Simulation summary

Q: What does r²SCAN+rVV10 give for vacancy-compensated Ca-doped Pca2₁ ZrO2, Ca on 3.12% of cation sites and vacancies on 1.56% of O sites (on a (001) polar-phase template at 0% epitaxial strain, in its own energetically favored orientation, one Zr31CaO63 quasirandom configuration)?
A: The mean Bader charge of Ca is 1.58 e, the mean Bader charge of Zr is 2.69 e and the mean Bader charge of O is -1.35 e.

Q: What does r²SCAN+rVV10 give for the non-polar Pbcn phase of HfO2 with 3.12% of the cations replaced by Ca and 1.56% of the O sites vacant for charge compensation (on a (001) polar-phase template at -2% epitaxial strain, in its own energetically favored orientation, one Hf31CaO63 quasirandom configuration)?
A: The mean Bader charge of Ca is 1.59 e, the mean Bader charge of Hf is 2.73 e and the mean Bader charge of O is -1.37 e.

Q: What does r²SCAN+rVV10 give for Ca-substituted m-phase Hf0.5Zr0.5O2 (P21/c) with a Ca cation fraction of 3.12% and a compensating O-vacancy fraction of 1.56% (on a (001) polar-phase template at +1% epitaxial strain, in its own energetically favored orientation, one Zr16Hf15CaO63 quasirandom configuration)?
A: The mean Bader charge of Ca is 1.57 e, the mean Bader charge of Hf is 2.72 e, the mean Bader charge of Zr is 2.68 e and the mean Bader charge of O is -1.35 e.

Q: What does r²SCAN+rVV10 give for HfO2 in the orthorhombic Pbcn structure with 6.25% Ca and 6.25% Mo substitution on the cation sublattice (zero pressure, one Hf28Ca2Mo2O64 SQS)?
A: The mean Bader charge of Ca is 1.59 e, the mean Bader charge of Hf is 2.73 e, the mean Bader charge of Mo is 2.89 e and the mean Bader charge of O is -1.33 e.